Crystal; Space group; Case; Theory; Remark; Segregation energy to the dislocation with EF at VBM + 0.44 eV, sign chosen so that positive means attraction [eV]; Segregation energy to the dislocation with EF at VBM + 2.44 eV, sign chosen so that positive means attraction [eV]
SiC; P63mc; interstitial F at the Si core of the basal 30° Shockley partial, 4H polytype, Burgers vector 1/3⟨1-100⟩, line along ⟨11-20⟩, glide plane (0001), core structure: glide set, with its core atoms paired along the line, one defect per 12.3 Å of line; r²SCAN; this method missed its lab check in Si; 3.62; 0.81